DFT results

crystal	space group	functional	result
Au5GaAl	Imma	r2SCAN meta-GGA	Al 3p PDOS per atom integrated over occupied states 2.4; barycentre of the filled part of the Al 3p band referenced to the Fermi energy -4.76 eV
KCd₄V₃O₁₂ (potassium cadmium vanadium oxide)	No. 9	r2SCAN meta-GGA	O 2p PDOS per atom integrated over occupied states 5.0; mean energy of the filled oxygen 2p states measured from the valence band edge -2.18 eV
intermetallic Sr₂Ca₂Pd₁₅	No. 166	r2SCAN meta-GGA	Pd 4d PDOS per atom integrated over occupied states 9.4; barycentre of the filled part of the Pd 4d band referenced to the Fermi energy -2.41 eV
NaZnGaF₆ (sodium zinc gallium fluoride)	No. 163	r2SCAN meta-GGA	Zn 3d PDOS per atom integrated over occupied states 10; mean energy of the filled zinc 3d states measured from the valence band edge -2.46 eV; Ga 4s PDOS per atom integrated over occupied states 0.4; mean energy of the filled gallium 4s states measured from the valence band edge -5.36 eV; Ga 4p PDOS per atom integrated over occupied states 0.5; mean energy of the filled gallium 4p states measured from the valence band edge -3.51 eV
C₁₇H₁₁AuClN₅Pt	No. 36	r2SCAN+rVV10	N 2p PDOS per atom integrated over occupied states 3.5; mean energy of the filled nitrogen 2p states measured from the valence band edge -5.46 eV; H 1s PDOS per atom integrated over occupied states 0.7; mean energy of the filled hydrogen 1s states measured from the valence band edge -6.47 eV; Cl 3p PDOS per atom integrated over occupied states 5.5; mean energy of the filled chlorine 3p states measured from the valence band edge -2.35 eV
Cs₂OsO₂Br₄	No. 139	r2SCAN+rVV10	Br 4p PDOS per atom integrated over occupied states 5.4; mean energy of the filled bromine 4p states measured from the valence band edge -1.86 eV
La2RhSn2	C2/m	r2SCAN meta-GGA	La 5d PDOS per atom integrated over occupied states 2.0; barycentre of the filled part of the La 5d band referenced to the Fermi energy -2.07 eV; La 4f PDOS per atom integrated over occupied states 0.2; barycentre of the filled part of the La 4f band referenced to the Fermi energy -1.39 eV; Rh 4d PDOS per atom integrated over occupied states 8.4; barycentre of the filled part of the Rh 4d band referenced to the Fermi energy -2.23 eV
intermetallic Pt₂FeAl	No. 47	r2SCAN meta-GGA	Pt 5d PDOS per atom integrated over occupied states 9.0; barycentre of the filled part of the Pt 5d band referenced to the Fermi energy -4.31 eV; Fe 3d PDOS per atom integrated over occupied states 6.5; barycentre of the filled part of the Fe 3d band referenced to the Fermi energy -3.60 eV; Al 3p PDOS per atom integrated over occupied states 2.4; barycentre of the filled part of the Al 3p band referenced to the Fermi energy -5.08 eV